We ran ωB97M-V//ωB97X-D3(BJ) on gaseous RhOBr⁺ (cation of: bromooxorhodium) (remark: a ground state's spin is unsure) and found that its spin degeneracy of the electronic ground state is 4.
We ran ωB97M-V//ωB97X-D3(BJ) on gaseous FeCp(CO)⁻ (anion of: carbonyl(cyclopentadienyl)iron) (remark: spin-contaminated) and found that its spin degeneracy of the electronic ground state is 3.
When inward diffusion of O at the Ru/Si-terminated CsCl-type RuSi(110) surface (the most weakly bound atom of an adsorbed layer of 5.5 O atoms/nm² (4 per cell), with the others left on the surface, from its most stable site on the surface to that 2.15 to 4.3 Å deep) is calculated with BEEF-vdW + harmonic transition-state theory on rescaled rev-vdW-DF2 geometries and vibrations (remark: not checked against measurements; the layer reconstructs the surface, and other reconstructions may be lower), the log₁₀ rate constant (s⁻¹) at 200 °C is -28.3, the log₁₀ rate constant (s⁻¹) at 300 °C is -21.1 and the log₁₀ rate constant (s⁻¹) at 400 °C is -16.1.
We ran RPBE//rev-vdW-DF2 on the formation of 2 carbon adatoms from surface-bound C2 on the ruthenium (0001) face (remark: not checked against measurements) and found that its ΔE of reaction with adsorbates at infinite separation is -0.68 eV.
We ran r²SCAN on an O atom (bonded to 1 Ga and 2 Zn; to 1 Ga and 3 Zn without the defect; 3.87 Å from the defect) at an O vacancy (charge 0; the missing O was bonded to 1 In, 1 Ga and 2 Zn; nearest metals Ga at 1.7 Å, Zn at 1.8 Å, Zn at 2.3 Å, In at 2.4 Å and Zn at 3.2 Å) in amorphous form of InGaZnO4 (remark: such values missed their lab check; a learned potential made the glass) and found that its nuclear quadrupole coupling constant C_Q of ¹⁷O is 5.40 MHz and its quadrupolar asymmetry parameter ηQ is 0.61.
When the removal of one surface atom as InCl3(g) on initially bare bixbyite In2O3(111) surface at an adsorbed HCl coverage of 10.1 nm⁻² (in-plane supercell area: 1.78 nm2) is calculated with RPBE//r2SCAN+rVV10 (remark: not checked against measurements; a rebuilt layer, which a real surface needn't reach; an upper bound), the removal energy at the easiest site found, with any ligands taken from the surface is -0.13 eV.
We ran PBEsol on r2SCAN+rVV10 geometries on a free-standing HfO2 slab (parent phase: polar orthorhombic Pca21, orientation: (110), cation layers: 8) (clean slab at +3% equibiaxial strain, polar axis along [001]) (remark: not checked against measurements) and found that its surface energy σ (mean of both faces, relative to the equally strained crystal) is 1.5 J/m², its energy with respect to strain-free monoclinic bulk (P21/c) is 598.5 meV per cation, its ΔE_bulk of the parent crystal at the same strain vs. the strain-free m-phase (P21/c) is 135.9 meV per cation and its magnitude of the vacuum potential step across the slab is 0.00 eV.
When an O atom (bonded to 1 In and 2 Ga at 1.80 to 2.22 Å) in amorphous In-Ga-O with In:Ga = 1:5 (pristine structure from quench run 1) is calculated with r2SCAN with semicore states (remark: such values missed their lab check; a learned potential made the glass), the nuclear quadrupole coupling constant C_Q of ¹⁷O is 5.61 MHz.
When Ta(NH3)I3 adsorbed on N-terminated ε-TaN(10-11) is calculated with rev-vdW-DF2 (remark: some starts fell apart, so it may be short-lived), the shortest Ta–N bond length between adsorbate and surface is 2.02 Å, the minimum Ta-Ta bond length between adsorbate and surface is 2.62 Å, the shortest I–Ta bond length between adsorbate and surface is 2.87 Å, the maximum Ta-I bond length within the adsorbate is 3.22 Å, the Ta-N bond length of the adsorbed species is 2.29 Å and the maximum N-H bond length within the adsorbate is 1.04 Å.
We ran GGA-PBEsol on the band of the Si-H stretch of SiH2 bonded to C and Ge (2 modes per cell) at the reacting site after the step SiH3CH3(g) → SiH2CH3* + H* (at the two atoms of one dimer (bare Ge and bare Ge)) on otherwise H-terminated Si(001)-2×1 (slab model with a cell area of 2.4 nm²) (remark: not checked against measurements; the product may have lower forms) and found that its infrared intensity per cell for polarization perpendicular to the surface is 24 km/mol.
When an O vacancy near the interface of SiO2 on Si(110) (4.7 Å into the amorphous SiO2 from interface 2, at a site bonded to 2 Si) is calculated with HSE (remark: one site in one model; shallow levels aren't counted), the stable charge state throughout the Si band gap is 0.00 e.
When a perfect crystal of bcc Mo (pulled normal to (114) at 0 K with the lateral lattice held and no shear, in its smallest cell, which allows no slip, tension positive) is calculated with GGA-PBEsol, the stress along the loading direction at 0% strain is -0.2 GPa, the stress along the loading direction at 3% strain is 12.6 GPa, the stress along the loading direction at 6% strain is 22.7 GPa, the stress along the loading direction at 9% strain is 30.3 GPa, the stress along the loading direction at 12% strain is 35.9 GPa and the stress along the loading direction at 15% strain is 39.5 GPa.